According to HSE06, P21/c Hf0.5Zr0.5O2 with 6.25% of the cations replaced by Y and 6.25% by P (stress-free, Hf14Zr14Y2P2O64 SQS supercell, one configuration) has a tr(ε^S)/3 (static, relative) of 18.1, a minimum principal value of the static relative permittivity tensor at fixed strain of 15.3, a second-largest principal static permittivity at constant strain of 17.3 and a greatest principal value of the static relative permittivity tensor at zero strain change of 21.6. According to PBEsol, P42/nmc Hf0.5Zr0.5O2 containing 3.12 cation% Sr, compensating O vacancies on 1.56% and further uncompensated O vacancies on 3.12% of the O sites (stress-free, Zr16Hf15SrO61 SQS supercell, one configuration) (remark: the same calculation in r2SCAN+rVV10 missed its lab check; the tetragonal cell is distorted, and is tetragonal only on average) has a tr(ε^S)/3 (static, relative) of 33.8, a minimum principal value of the static relative permittivity tensor at fixed strain of 27.5, a second-largest principal static permittivity at constant strain of 35.3 and a greatest principal value of the static relative permittivity tensor at zero strain change of 38.7. At the HSE06 level, t-phase ZrO2 (space group P42/nmc) with 6.25 cation% Mg and 12.5 cation% Nb (stress-free, Zr26Nb4Mg2O64 SQS supercell, one configuration) (remark: the same calculation in r2SCAN+rVV10 missed its lab check; the tetragonal cell is distorted, and is tetragonal only on average) shows a tr(ε^S)/3 (static, relative) of 46.4, a minimum principal value of the static relative permittivity tensor at fixed strain of 18.3, a second-largest principal static permittivity at constant strain of 48.4 and a greatest principal value of the static relative permittivity tensor at zero strain change of 72.5. At the LDA level, rutile TiO2 with 1 Lu for Ti and 1 F for O in 16 formula units (lowest arrangement found, stress-free, space group Cm, the ideal rutile cell's axes a ≤ b, single domain at 0 K and fixed strain) (remark: the same calculation in r2SCAN+rVV10 missed its lab check; the rutile cell can't hold a distortion that may lower it; functionals disagree over twofold along one direction; the cell is polar, so this may be a frozen ferroelectric's response; undoped rutile TiO2 comes out much too soft) shows an orientationally averaged static dielectric constant of 410, a static dielectric constant ε0 in the a direction of 323, a static κ along the b axis of 323 and a c-axis static dielectric constant of 580. At the PBEsol level, the tetragonal (P42/nmc) phase of ZrO2 doped with Eu on 12.5% of cation sites, with 3.12% of the O sites vacant for charge compensation (stress-free, Zr28Eu4O62 SQS supercell, one configuration) (remark: the same calculation in r2SCAN+rVV10 missed its lab check; the tetragonal cell is distorted, and is tetragonal only on average; the cell is held, and may deform if free) shows a tr(ε^S)/3 (static, relative) of 37.5, a minimum principal value of the static relative permittivity tensor at fixed strain of 31.5, a second-largest principal static permittivity at constant strain of 35.8 and a greatest principal value of the static relative permittivity tensor at zero strain change of 45.3. According to LDA, perovskite BaTiO3 with 2 Sr for Ba and 2 Hf for Ti in 8 formula units (one quasi-random cell, stress-free, space group Cm, pseudocubic axes a ≤ b ≤ c, single domain at 0 K and fixed strain) (remark: the same calculation in r2SCAN+rVV10 missed its lab check; the cell is polar, so this may be a frozen ferroelectric's response) has an orientationally averaged static dielectric constant of 60.4, a static dielectric constant ε0 in the a direction of 72.7, a static κ along the b axis of 72.7 and a c-axis static dielectric constant of 36.0. According to r²SCAN+rVV10 with PBEsol's Born charges and ε∞, KTaO3 perovskite ((110) film at +2% biaxial strain, space group Cmm2, pseudocubic axes a ≤ b, single domain at 0 K and fixed strain) (remark: this method missed its lab check; the cell is polar, so this may be a frozen ferroelectric's response; the soft mode is very sensitive to the pseudopotentials) has an orientationally averaged static dielectric constant of 153, a total (electronic + ionic) out-of-plane dielectric constant of 161, a static dielectric constant ε0 in the a direction of 211, a static κ along the b axis of 211 and a c-axis static dielectric constant of 36.2. At the LDA level, SrTiO3 perovskite with 2 Er on Ti sites and 1 oxygen vacancy per 8 f.u. (lowest-energy configuration found, zero stress, space group P1, pseudocubic axes a ≤ b ≤ c, single-domain response at 0 K and constant strain) (remark: the same calculation in r2SCAN+rVV10 missed its lab check; the cell is polar, so this may be a frozen ferroelectric's response; omits the quantum motion that keeps real SrTiO3 non-polar) shows an orientationally averaged static dielectric constant of 36.5, a static dielectric constant ε0 in the a direction of 34.9, a static κ along the b axis of 47.3 and a c-axis static dielectric constant of 27.3.